DFT results

According to HISS, Hf₄GeC₂Bi (112̄0) [P6̄m2] (slab thickness = 5.0 Å) has a density of states within about 0.2 eV of the Fermi level of 0.435 states/eV per atom.
At the BEEF-vdW level, Au₄CuGa₂ (110) [Pbam] (slab thickness = 10.9 Å) shows a density of states within about 0.2 eV of the Fermi level of 0.310 states/eV per atom.